DFT results

scalar-relativistic ωB97M-V gives the Al–Ta pair (neutral atoms, isolated) (classical trajectories on the repulsive branch of the lowest potential curve found, at the stated c.m. energy) (remark: not checked against measurements) a σm at 100 eV of 3.91 Å², a σm at 300 eV of 2.34 Å², a σm at 1000 eV of 1.19 Å² and a σm at 3000 eV of 0.603 Å².
DFT-r2SCAN gives a vacancy–Ge defect pair (Va_C–Ge_C) in diamond (C) (spin-polarized, total moment 2 μB at charge state 0 and 1 μB at charge state -1) (remark: this method missed its lab check) an acceptor level (-1/0) above Ev of 1.52 eV and an acceptor level (-1/0) below Ec of 2.84 eV.
ωB97X-D3(BJ) gives gaseous SbH2Br (name: bromodihydridoantimony) a harmonic frequency ω_1 (of 6 modes, lowest first) of 269 cm^-1, a harmonic frequency ω_2 (of 6 modes, lowest first) of 618 cm^-1, a harmonic frequency ω_3 (of 6 modes, lowest first) of 639 cm^-1, a harmonic frequency ω_4 (of 6 modes, lowest first) of 867 cm^-1, a harmonic frequency ω_5 (of 6 modes, lowest first) of 2014 cm^-1 and a harmonic frequency ω_6 (of 6 modes, lowest first) of 2017 cm^-1.
DFT-r2SCAN predicts that an O vacancy in amorphous In-Ga-Zn oxide (In:Ga:Zn = 3:1:2) (mean over O sites bonded to 2 In + 1 Ga + 1 Zn) (remark: a learned potential made the glass; not checked against measurements) has a relative site energy versus the average O site (q = +2) of -0.06 eV.
rev-vdW-DF2 on r2SCAN+rVV10 geometries predicts that one Au atom adsorbed on a freestanding 1H-MoS₂ monolayer bearing one upper-surface V_S, at 6% biaxial tension (remark: not checked against measurements; from below, a trap on the path costs more to leave; the highest hop lies on one face, not in the crossing; assumes that the spin changes freely; leaving the opening costs more) has a top-to-bottom penetration barrier (Eb) from the as-landed adsorbed state of 2.73 eV and a penetration barrier from below, relative to the landing site of 0.61 eV.
B2GP-PLYP-D3(BJ)//ωB97X-D3(BJ) predicts that the gas-phase dissociative ionization e⁻ + Ni(CO)(PMe3) → Ni(PMe3)⁺ + CO + 2 e⁻ (remark: not checked against measurements; the double hybrid and the other functionals disagree) has a thermochemical threshold at 0 K of 9.16 eV.
RPBE ΔSCF on r2SCAN+rVV10 geometries predicts that a surface Ru atom (bonded to 6 Al and 4 Ru, and to Si of the adsorbate; 0.1 Å above the adsorbate-free surface's top heavy atom) beside reacted SiH2 (split into SiH (on Ru) and H (on Ru)) on bare RuAl(110) (coverage 1.00 per nm²) (remark: its lab check passed, but had no case like this; its calibration, in a metal, may not carry over; other products may be lower) has a Ru 3d5/2 core-electron binding energy (CEBE) from EF on a scale anchored to one measured line of 278.91 eV.
r2SCAN+rVV10 predicts that the reaction SiH3CH3(g) + H* → SiH2CH3* + H2(g) (exchange with a surface group; the two bonds swap partners) at a surface Si atom on hydrogen-terminated Si(001)-2×1 surface (2.36 nm² supercell) (remark: its k-points omit Γ, so the gap may be too wide) has a lowest unoccupied orbital energy of the slab on the vacuum scale after the step, once any gaseous product has left of -3.34 eV.
CCSD(T)//PBE0-D3(BJ) gives the gas-phase reaction Al(OtBu)3 + H2S → Al(OtBu)2(SH) + tBuOH (remark: not checked against measurements; the saddle lies below the separated products; the reactants first form a complex; the barrier from the reactants' complex may be much higher) an enthalpy of activation at 298 K (one step, relative to separated reactants) of -21.0 kJ/mol.
PBE0-D3(BJ)/SMD//B3LYP-D4 with no outer waters and a literature proton hydration energy predicts that the aqueous equilibrium [Co(NH3)2(H2O)4]²⁺ ⇌ [Co(NH3)2(OH)(H2O)3]⁺ + H⁺ (remark: the same calculation in ωB97M-V/SMD missed its lab check; the method's mean absolute error on like measurements is 4.1 log units) has a −log₁₀ Ka (T = 25 °C) of 12.3.
CCSD(T)//ωB97X-D3(BJ) predicts that dissociative electron ionisation of isolated Sc(SH) (products: Sc, SH⁺, 2 e⁻) (remark: not checked against measurements; a ground state's spin is unsure) has a thermochemical threshold at 0 K of 13.53 eV.
transition-state theory on HSE06-D3(BJ)//r2SCAN+rVV10 predicts that the reaction N-[C2H6ClSi]* + Hf(NMe2)4 → N-Hf(NMe2)3* + [C2H6ClSi]NMe2 (Hf(NMe2)4 = tetrakis(dimethylamido)hafnium) at a full inhibitor layer of dichlorodimethylsilane (bound by SiMe2Cl2 + H* → SiC2H6Cl* + HCl; 2.6 per nm²) on amorphous Si3N4 with 4.3 NH2 and 4.3 NH per nm² (1.16 nm² cell, gas at 10 Pa) (remark: not checked against measurements; from a constrained structure, not a true saddle; its edge-sharing tetrahedra may be unusually reactive; one patch of a glass that a learned potential made; the slab has a lower form; with estimated vibrations) has a log10 of the surface reaction rate constant relative to the adsorbed state, k in s⁻¹, T = 250 °C of -38.8.
DFT-r2SCAN predicts that Ti at the coincidence interface of Mo(110) with β-Si3N4(0001) (most stable site, one solute atom per 1.05 nm², matched at 15:2 surface cells, rotated by 19.5°, Si3N4 strained by 3.6% and 1.5%) (remark: an idealized interface, with no sites tried inside the Si3N4) has a distance between the titanium solute and its closest nitrogen neighbor of 2.05 Å, a distance between the titanium solute and its closest silicon neighbor of 2.58 Å, a distance between the titanium solute and its closest molybdenum neighbor of 2.70 Å, a Bader charge of the Ti solute of 1.46 e and a Voronoi cell volume of the Ti solute of 13.9 Å³.
r2SCAN+rVV10 gives the etch step CH3Cl(g) → CH3 (on 1 Ni) + Cl (on 1 Ni) (CH3Cl breaking its C-Cl bond) on NiO (100) surface, no adsorbates (1.38 nm² surface cell) (remark: not checked against measurements; a structure isn't fully relaxed; its electronic state is in doubt; no Hubbard U) a barrier height measured from the adsorbed state of 1.76 eV, a TS energy relative to separated reactants of 1.14 eV, an activation barrier in the reverse direction of 1.16 eV and an overall activation barrier (maximum energy increase from any state to a subsequent one) of 1.76 eV.
RPBE//rev-vdW-DF2 predicts that MoOCl₄* on Si-terminated Mo₃Si(110) (remark: the same calculation in rev-vdW-DF2 missed its lab check) has an adsorption energy E_ads (negative = bound) of -1.64 eV and an energy of formation from Mo(s), HCl(g), H₂O(g) and H₂(g) of -2.32 eV.
RPBE on rescaled rev-vdW-DF2 geometries gives As in place of one Co atom 4.0 Å below the ferromagnetic Co(0001) surface (remark: the same calculation in rev-vdW-DF2 missed its lab check on pure metals) a formation energy of substitutional As on the Co site relative to AsH₃(g) − 3/2 H₂(g) and ferromagnetic Co(s) of -0.28 eV.